DFT results

[GGA-PBEsol] perovskite SrTiO3, (001) film clamped to the lattice of BaSnO3, space group Ima2, pseudocubic axes a ≤ b, single domain at 0 K and fixed strain (remark: the same calculation in r2SCAN+rVV10 missed its lab check; the cell is polar, so this may be a frozen ferroelectric's response; omits the quantum motion that keeps real SrTiO3 non-polar): lowest principal static k-value = 19.2, middle eigenvalue of the static dielectric tensor = 38.8, largest principal component of the total (electronic + ionic) static dielectric tensor = 39.9
[GGA-PBEsol] rutile TiO2 supercell (8 formula units) with 1 Al substituting for Ti and 1 F for O, lowest-energy configuration found, (110) film under -2% biaxial strain, space group Cm, ideal rutile axes with a ≤ b, single domain at 0 K and constant strain (remark: the same calculation in r2SCAN+rVV10 missed its lab check; the cell is polar, so this may be a frozen ferroelectric's response; undoped rutile TiO2 comes out much too soft): lowest principal static k-value = 36.7, middle eigenvalue of the static dielectric tensor = 49.4, largest principal component of the total (electronic + ionic) static dielectric tensor = 83.0
[GGA-PBEsol] BaTiO3 perovskite, (001) film at +2% biaxial strain, space group Amm2, pseudocubic axes a ≤ b, single domain at 0 K and fixed strain (remark: the same calculation in r2SCAN+rVV10 missed its lab check; the cell is polar, so this may be a frozen ferroelectric's response): lowest principal static k-value = 22.6, middle eigenvalue of the static dielectric tensor = 37.6, largest principal component of the total (electronic + ionic) static dielectric tensor = 137
[GGA-PBEsol] perovskite SrZrO3, (001) film at 0% biaxial strain, space group Pnma, pseudocubic axes a ≤ b, single domain at 0 K and fixed strain (remark: not checked against measurements): lowest principal static k-value = 35.3, middle eigenvalue of the static dielectric tensor = 39.7, largest principal component of the total (electronic + ionic) static dielectric tensor = 41.0
[GGA-PBEsol] perovskite SrTiO3 with 1 Al substituting for Ti and 1 H interstitial per 4 formula units, lowest-energy config. found, stress = 0, SG P1, pseudocubic a ≤ b ≤ c, single domain, 0 K, const. strain (remark: the same calculation in r2SCAN+rVV10 missed its lab check; the cell is polar, so this may be a frozen ferroelectric's response; omits the quantum motion that keeps real SrTiO3 non-polar): lowest principal static k-value = 47.2, middle eigenvalue of the static dielectric tensor = 63.7, largest principal component of the total (electronic + ionic) static dielectric tensor = 186
[GGA-PBEsol] perovskite (SrTiO3)_4 containing 1 substitutional Zr at Ti positions, single-domain (001) film strained to match SrMoO3, space group P1, pseudocubic frame with a ≤ b, at 0 K and constant strain (remark: the same calculation in r2SCAN+rVV10 missed its lab check; for one orientation of the dopants; the cell is polar, so this may be a frozen ferroelectric's response; omits the quantum motion that keeps real SrTiO3 non-polar): lowest principal static k-value = 50.4, middle eigenvalue of the static dielectric tensor = 71.5, largest principal component of the total (electronic + ionic) static dielectric tensor = 87.5
[GGA-PBEsol] rutile TiO2 with 3 Ti replaced by Ge in a supercell of 8 formula units, one quasi-random cell, stress-free, space group C2/m, the ideal rutile cell's axes a ≤ b, single domain at 0 K and fixed strain (remark: the same calculation in r2SCAN+rVV10 missed its lab check; undoped rutile TiO2 comes out much too soft): lowest principal static k-value = 41.8, middle eigenvalue of the static dielectric tensor = 46.9, largest principal component of the total (electronic + ionic) static dielectric tensor = 77.2
[DFT-LDA] SrTiO3 perovskite, (110) film clamped to the lattice of SrVO3, space group Imma, pseudocubic axes a ≤ b, single domain at 0 K and fixed strain (remark: the same calculation in r2SCAN+rVV10 missed its lab check; functionals disagree over twofold along one direction; functionals disagree on whether it's polar; omits the quantum motion that keeps real SrTiO3 non-polar): lowest principal static k-value = 101, middle eigenvalue of the static dielectric tensor = 420, largest principal component of the total (electronic + ionic) static dielectric tensor = 434
[GGA-PBEsol] rutile TiO2–SiO2 with (001) superlattice ordering, 3 and 3 cation planes in turn, stress-free, space group Amm2, the ideal rutile cell's axes a ≤ b, single domain at 0 K and fixed strain (remark: the same calculation in r2SCAN+rVV10 missed its lab check; the cell is polar, so this may be a frozen ferroelectric's response; undoped rutile TiO2 comes out much too soft): lowest principal static k-value = 22.6, middle eigenvalue of the static dielectric tensor = 26.3, largest principal component of the total (electronic + ionic) static dielectric tensor = 56.5
[r2SCAN+rVV10 with PBEsol's Born charges and ε∞] rutile TiO2 with 2 Ga_Ti and 1 V_O per 24-f.u. cell, lowest arrangement found, stress-free, space group Amm2, the ideal rutile cell's axes a ≤ b, single domain at 0 K and fixed strain (remark: this method missed its lab check; functionals disagree over twofold along one direction; undoped rutile TiO2 comes out much too soft): lowest principal static k-value = 134, middle eigenvalue of the static dielectric tensor = 176, largest principal component of the total (electronic + ionic) static dielectric tensor = 403
[DFT-LDA] rutile TiO2 with 1 Ti replaced by Zr in a supercell of 8 formula units, coherent (101) epilayer on SnO2 substrate, SG P1, ideal rutile crystal axes, single domain, 0 K, const. strain (remark: the same calculation in r2SCAN+rVV10 missed its lab check; for one orientation of the dopants; the cell is polar, so this may be a frozen ferroelectric's response; undoped rutile TiO2 comes out much too soft): lowest principal static k-value = 73.2, middle eigenvalue of the static dielectric tensor = 133, largest principal component of the total (electronic + ionic) static dielectric tensor = 184
[r2SCAN+rVV10 with PBEsol's Born charges and ε∞] rutile TiO2 with 1 Si for Ti in 8 formula units, (001) film at +2% biaxial strain, space group C2, the ideal rutile cell's axes a ≤ b, single domain at 0 K and fixed strain (remark: this method missed its lab check; functionals disagree on how polar it is; the cell is polar, so this may be a frozen ferroelectric's response; undoped rutile TiO2 comes out much too soft): lowest principal static k-value = 69.3, middle eigenvalue of the static dielectric tensor = 94.5, largest principal component of the total (electronic + ionic) static dielectric tensor = 104
[r2SCAN+rVV10 with PBEsol's Born charges and ε∞] rutile TiO2 with 1 Mg_Ti and 1 V_O per 8-f.u. cell, most stable configuration found, (101)-oriented film coherently strained on IrO2, P1 symmetry, axes of the ideal rutile cell, monodomain, 0 K, fixed strain (remark: this method missed its lab check; for one orientation of the dopants; undoped rutile TiO2 comes out much too soft): lowest principal static k-value = 58.1, middle eigenvalue of the static dielectric tensor = 67.4, largest principal component of the total (electronic + ionic) static dielectric tensor = 88.7
[GGA-PBEsol] perovskite CaZrO3, (001) film at 0% biaxial strain, space group Pnma, pseudocubic axes a ≤ b, single domain at 0 K and fixed strain (remark: not checked against measurements): lowest principal static k-value = 30.6, middle eigenvalue of the static dielectric tensor = 33.1, largest principal component of the total (electronic + ionic) static dielectric tensor = 59.4
[DFT-LDA] perovskite SrHfO3 with 1 Y and 1 Nb both substituting for Hf per 8 formula units, lowest arrangement found, stress-free, space group P-1, pseudocubic axes a ≤ b ≤ c, single domain at 0 K and fixed strain (remark: the same calculation in r2SCAN+rVV10 missed its lab check): lowest principal static k-value = 29.0, middle eigenvalue of the static dielectric tensor = 36.2, largest principal component of the total (electronic + ionic) static dielectric tensor = 44.3
[r2SCAN+rVV10 with PBEsol's Born charges and ε∞] rutile TiO2 with 1 Sc for Ti and 1 Ta for Ti in 16 formula units, lowest arrangement found, stress-free, space group Fmm2, the ideal rutile cell's axes a ≤ b, single domain at 0 K and fixed strain (remark: this method missed its lab check; a very soft mode makes the permittivity uncertain along one axis; functionals disagree over twofold along one direction; functionals disagree on how polar it is; the cell is polar, so this may be a frozen ferroelectric's response; its symmetry isn't settled; undoped rutile TiO2 comes out much too soft): lowest principal static k-value = 790, middle eigenvalue of the static dielectric tensor = 2090, largest principal component of the total (electronic + ionic) static dielectric tensor = 2930
[DFT-LDA] Hf-substituted anatase TiO2 (3 Hf on Ti sites per 8 formula units), single stress-free SQS cell, P2, axes as in undistorted anatase, a ≤ b, mechanically clamped monodomain at 0 K (remark: the same calculation in r2SCAN+rVV10 missed its lab check): lowest principal static k-value = 20.7, middle eigenvalue of the static dielectric tensor = 66.9, largest principal component of the total (electronic + ionic) static dielectric tensor = 77.8
[r2SCAN+rVV10 with PBEsol's Born charges and ε∞] Sr2TiO4 in the Ruddlesden-Popper structure with lanthanum on strontium sites and scandium on titanium sites (2 La and 2 Sc in 4 formula units), lowest arrangement found, stress-free, space group Pc, the ideal Ruddlesden-Popper cell's axes a ≤ b, single domain at 0 K and fixed strain (remark: this method missed its lab check): lowest principal static k-value = 19.4, middle eigenvalue of the static dielectric tensor = 26.5, largest principal component of the total (electronic + ionic) static dielectric tensor = 31.5
[r2SCAN+rVV10 with PBEsol's Born charges and ε∞] rutile-structured TiO2, (110) film strained 50% of the way to the lattice of SnO2, space group Ima2, the ideal rutile cell's axes a ≤ b, single domain at 0 K and fixed strain (remark: this method missed its lab check; the cell is polar, so this may be a frozen ferroelectric's response; undoped rutile TiO2 comes out much too soft): lowest principal static k-value = 99.5, middle eigenvalue of the static dielectric tensor = 180, largest principal component of the total (electronic + ionic) static dielectric tensor = 630
[GGA-PBEsol] rutile TiO2 with 2 Sc_Ti and 1 V_O per 8-f.u. cell, most stable configuration found, (101)-oriented film coherently strained on SnO2, P1 symmetry, axes of the ideal rutile cell, monodomain, 0 K, fixed strain (remark: the same calculation in r2SCAN+rVV10 missed its lab check; undoped rutile TiO2 comes out much too soft): lowest principal static k-value = 18.1, middle eigenvalue of the static dielectric tensor = 42.3, largest principal component of the total (electronic + ionic) static dielectric tensor = 135
[r2SCAN+rVV10 with PBEsol's Born charges and ε∞] perovskite SrTiO3 with 1 La for Sr and 1 Sc for Ti in 8 formula units, one quasi-random cell, stress-free, space group R3, pseudocubic axes a ≤ b ≤ c, single domain at 0 K and fixed strain (remark: this method missed its lab check; a very soft mode makes the permittivity uncertain along one axis; the cell is polar, so this may be a frozen ferroelectric's response; omits the quantum motion that keeps real SrTiO3 non-polar): lowest principal static k-value = 107, middle eigenvalue of the static dielectric tensor = 140, largest principal component of the total (electronic + ionic) static dielectric tensor = 140
[GGA-PBEsol] rutile-structured TiO2, (111) film at +0.5% biaxial strain, space group C2, the ideal rutile cell's axes a ≤ b, single domain at 0 K and fixed strain (remark: the same calculation in r2SCAN+rVV10 missed its lab check; its symmetry isn't settled; undoped rutile TiO2 comes out much too soft): lowest principal static k-value = 221, middle eigenvalue of the static dielectric tensor = 256, largest principal component of the total (electronic + ionic) static dielectric tensor = 830
[GGA-PBEsol] perovskite SrTiO3 with 1 Zr for Ti in 4 formula units, stress-free, space group P1, pseudocubic axes a ≤ b ≤ c, single domain at 0 K and fixed strain (remark: the same calculation in r2SCAN+rVV10 missed its lab check; a very soft mode makes the permittivity uncertain along one axis; the cell is polar, so this may be a frozen ferroelectric's response; omits the quantum motion that keeps real SrTiO3 non-polar): lowest principal static k-value = 52.1, middle eigenvalue of the static dielectric tensor = 104, largest principal component of the total (electronic + ionic) static dielectric tensor = 115
[DFT-LDA] perovskite (CaTiO3)_8 containing 3 substitutional Hf at Ti positions, single quasirandom supercell, lattice fixed at its zero-stress parameters, P1 symmetry, a ≤ b ≤ c in pseudocubic notation, single-domain state at 0 K (remark: the same calculation in r2SCAN+rVV10 missed its lab check; the cell is polar, so this may be a frozen ferroelectric's response; r2SCAN+rVV10 overestimates undoped CaTiO3's permittivity): lowest principal static k-value = 47.6, middle eigenvalue of the static dielectric tensor = 76.1, largest principal component of the total (electronic + ionic) static dielectric tensor = 104
[r2SCAN+rVV10 with PBEsol's Born charges and ε∞] TiO2 in the rutile structure with Ti partially replaced by In and Ta (2 and 2, respectively, in 8 formula units), lowest arrangement found, stress-free, space group Ima2, the ideal rutile cell's axes a ≤ b, single domain at 0 K and fixed strain (remark: this method missed its lab check; undoped rutile TiO2 comes out much too soft): lowest principal static k-value = 28.4, middle eigenvalue of the static dielectric tensor = 90.8, largest principal component of the total (electronic + ionic) static dielectric tensor = 186
[DFT-LDA] perovskite SrTiO3/LaScO3 (111) superlattice, 2 and 2 cation planes in turn, stress-free, space group P1, pseudocubic axes a ≤ b ≤ c, single domain at 0 K and fixed strain (remark: the same calculation in r2SCAN+rVV10 missed its lab check; the cell is polar, so this may be a frozen ferroelectric's response; omits the quantum motion that keeps real SrTiO3 non-polar): lowest principal static k-value = 42.9, middle eigenvalue of the static dielectric tensor = 47.0, largest principal component of the total (electronic + ionic) static dielectric tensor = 49.3
[r2SCAN+rVV10 with PBEsol's Born charges and ε∞] perovskite NaTaO3, (001) film at -2% biaxial strain, space group Pnma, pseudocubic axes a ≤ b, single domain at 0 K and fixed strain (remark: this method missed its lab check; a very soft mode makes the permittivity uncertain normal to the film; functionals disagree over twofold along one direction; the soft mode is very sensitive to the pseudopotentials): lowest principal static k-value = 61.8, middle eigenvalue of the static dielectric tensor = 63.8, largest principal component of the total (electronic + ionic) static dielectric tensor = 550
[GGA-PBEsol] rutile TiO2 with 2 Al_Ti and 1 V_O per 8-f.u. cell, lowest-energy ordering sampled, (100) thin film, biaxial misfit strain of -1%, P1 structure, undistorted rutile axes, clamped single domain at 0 K (remark: the same calculation in r2SCAN+rVV10 missed its lab check; undoped rutile TiO2 comes out much too soft): lowest principal static k-value = 28.1, middle eigenvalue of the static dielectric tensor = 29.8, largest principal component of the total (electronic + ionic) static dielectric tensor = 68.5
[r2SCAN+rVV10 with PBEsol's Born charges and ε∞] CaTiO3 perovskite, (001) film biaxially strained by +1%, space group P1, axes apc ≤ bpc, single-domain state at 0 K, mechanically clamped (remark: this method missed its lab check; functionals disagree on how polar it is; the cell is polar, so this may be a frozen ferroelectric's response; r2SCAN+rVV10 overestimates undoped CaTiO3's permittivity): lowest principal static k-value = 150, middle eigenvalue of the static dielectric tensor = 160, largest principal component of the total (electronic + ionic) static dielectric tensor = 379
[r2SCAN+rVV10 with PBEsol's Born charges and ε∞] rutile-structured TiO2, (111) film at 50% of the full misfit strain on RuO2, space group C2/m, ideal rutile axes with a ≤ b, single domain, T = 0 K, constant strain (remark: this method missed its lab check; its symmetry isn't settled; undoped rutile TiO2 comes out much too soft): lowest principal static k-value = 122, middle eigenvalue of the static dielectric tensor = 249, largest principal component of the total (electronic + ionic) static dielectric tensor = 373
[DFT-LDA] rutile TiO2 with 2 Al_Ti and 1 V_O per 16-f.u. cell, lowest arrangement found, (001) film at -2% biaxial strain, space group Fmm2, the ideal rutile cell's axes a ≤ b, single domain at 0 K and fixed strain (remark: the same calculation in r2SCAN+rVV10 missed its lab check; the rutile cell can't hold a distortion that may lower it; functionals disagree over twofold along one direction; functionals disagree on whether it's polar; the cell is polar, so this may be a frozen ferroelectric's response; undoped rutile TiO2 comes out much too soft): lowest principal static k-value = 58.2, middle eigenvalue of the static dielectric tensor = 73.1, largest principal component of the total (electronic + ionic) static dielectric tensor = 270
[DFT-LDA] rutile TiO2 with 5 Sn for Ti in 8 formula units, one quasi-random cell, stress-free, space group Imm2, the ideal rutile cell's axes a ≤ b, single domain at 0 K and fixed strain (remark: the same calculation in r2SCAN+rVV10 missed its lab check; the cell is polar, so this may be a frozen ferroelectric's response; undoped rutile TiO2 comes out much too soft): lowest principal static k-value = 24.5, middle eigenvalue of the static dielectric tensor = 25.3, largest principal component of the total (electronic + ionic) static dielectric tensor = 63.8